orthorhombic chromium molybdate, (100) facet, slab: large by the study of adsorption in HSE06+D4 (starting from r2SCAN's structures) -> adsorption energy ΔE_O calculated with HSE06+D4 2.80 eV
wurtzite-derived zinc antimony nitride, (100) facet, slab: large by the study of adsorption in HSE06+D4 (starting from r2SCAN+rVV10's structures) -> adsorption energy ΔE_O calculated with HSE06+D4 2.64 eV, adsorption energy ΔE_S calculated with HSE06+D4 0.10 eV, E_ads(O) − E_ads(S) (HSE06+D4) 2.54 eV